First-principles data

Cu$_2$In$_2$SSe$_3$ in C2 by PBE => ρ 5.305 g cm⁻³, average nearest-neighbor distance 2.422 angstrom, unit-cell parameter a 13.02 angstrom, unit-cell parameter b 5.794 angstrom, lattice constant c 5.798 angstrom, ∠(a, c) of the conventional cell 116.4 degrees
MgRu$_2$ in Fd$\bar{3}$m by PBEsol => ρ 8.044 g cm⁻³, average nearest-neighbor distance 2.694 angstrom, unit-cell parameter a 7.205 angstrom, average of the 6 shortest interatomic distances from the Ru site 2.547 angstrom
Se$_3$W in Pm$\bar{3}$m by PBE+D3(BJ) => ρ 5.929 g cm⁻³, average nearest-neighbor distance 2.451 angstrom, unit-cell parameter a 4.903 angstrom, minimum pair distance r$_{min}$ around W sites 2.451 angstrom
C$_2$Si$_2$SnZr in P3m1 by rev-vdW-DF2 => ρ 5.306 g cm⁻³, average nearest-neighbor distance 2.109 angstrom, unit-cell parameter a 3.140 angstrom, lattice constant c 10.63 angstrom, average distance from the Zr site to its first coordination shell 2.848 angstrom
KCuH2Te2 in Pm by PBE => ρ 3.576 g cm⁻³, average nearest-neighbor distance 2.032 angstrom, unit-cell parameter a 4.821 angstrom, unit-cell parameter b 4.722 angstrom, lattice constant c 7.467 angstrom, ∠(a, c) of the conventional cell 100.6 degrees
Li$_2$TaTe$_2$ in P$\bar{4}$m2 by PBE => ρ 5.955 g cm⁻³, average nearest-neighbor distance 2.777 angstrom, unit-cell parameter a 4.034 angstrom, lattice constant c 7.712 angstrom, average of the 4 shortest interatomic distances from the Ta site 2.767 angstrom
ordered PbGe$_{0.75}$Sn$_{0.25}$ in Pmm2 by LDA => ρ 7.559 g cm⁻³, average nearest-neighbor distance 2.700 angstrom, unit-cell parameter a 4.328 angstrom, unit-cell parameter b 4.477 angstrom, average of the 4 shortest interatomic distances from the Pb site 2.874 angstrom
Mn2SeTe in P3m1 by PBE (remark: not the ground state) => ρ 4.509 g cm⁻³, average nearest-neighbor distance 2.612 angstrom, unit-cell parameter a 4.351 angstrom, lattice constant c 7.107 angstrom, average of the 4 shortest interatomic distances from the Mn site 2.669 angstrom